Simulation summary

fluorite ceria, antimony dopant on a cerium site / DD-RSH-CAM (remark: this charge state isn't settled) / nearest-neighbor Sb-O distance (charge state +1): 1.92 angstrom / Δr(Sb) from the lattice site, q = +1: 0.16 angstrom / nearest-neighbor Sb-O distance (charge state -1): 2.05 angstrom / Δr(Sb) from the lattice site, q = -1: 0.29 angstrom
ferroelectric LiNbO3 (R3c), Sb on Li's site / DFT-r2SCAN / nearest-neighbor Sb-O distance (charge state +4): 1.95 angstrom / Δr(Sb) from the lattice site, q = +4: 0.08 angstrom / nearest-neighbor Sb-O distance (charge state +2): 2.21 angstrom / Δr(Sb) from the lattice site, q = +2: 0.17 angstrom
cubic cuprous oxide (Pn$\bar{3}$m, no. 224), antimony dopant on a copper site / DFT-r2SCAN / nearest-neighbor Sb-O distance (charge state -1): 2.25 angstrom / Δr(Sb) from the lattice site, q = -1: 0.49 angstrom / nearest-neighbor Sb-O distance (charge state -2): 2.29 angstrom / Δr(Sb) from the lattice site, q = -2: 0.52 angstrom
rhombohedral indium gallium zinc oxide (R3m, no. 160), antimony dopant on an indium site / DFT-HSE06 (remark: this charge state isn't settled) / nearest-neighbor Sb-O distance (charge state +2): 2.01 angstrom / Δr(Sb) from the lattice site, q = +2: 0.01 angstrom
ζ-niobium pentoxide, antimony dopant on a niobium site / DD-RSH-CAM (remark: this charge state isn't settled) / nearest-neighbor Sb-O distance (charge state +2): 1.87 angstrom / Δr(Sb) from the lattice site, q = +2: 0.19 angstrom / nearest-neighbor Sb-O distance (charge state +1): 1.93 angstrom / Δr(Sb) from the lattice site, q = +1: 0.25 angstrom / nearest-neighbor Sb-O distance (charge state 0): 1.90 angstrom / Δr(Sb) from the lattice site, q = 0: 0.14 angstrom
rhombohedral yttrium oxyfluoride, antimony dopant on an yttrium site / DFT-r2SCAN / nearest-neighbor Sb-O distance (charge state +2): 1.91 angstrom / Δr(Sb) from the lattice site, q = +2: 0.23 angstrom / nearest-neighbor Sb-O distance (charge state 0): 2.06 angstrom / Δr(Sb) from the lattice site, q = 0: 0.19 angstrom